Sr6CdSnB6O18 in R-3, holes by HSE06+SOC (remark: The holes are so heavy that they may hop rather than move in bands, which the calculation assumes) → Seebeck coefficient (1e+18 cm⁻³ doping, 600 K) 820 μV K⁻¹, Seebeck coefficient (1e+19 cm⁻³ doping, 600 K) 621 μV K⁻¹, Seebeck coefficient (1e+20 cm⁻³ doping, 600 K) 423 μV K⁻¹, Seebeck coefficient (1e+21 cm⁻³ doping, 600 K) 222 μV K⁻¹